DFT results

We ran DFT-r2SCAN on boron trapped by the carbon vacancy in Ta2C (P-3m1) (B coordinated by 6 Ta) (remark: not checked against measurements) and found that its E_b of interstitial B to the vacancy (no ZPE, E_b > 0 for attraction) is 3.29 eV and its interstitial B–vacancy binding energy including zero-point energy (positive = attractive) is 3.28 eV.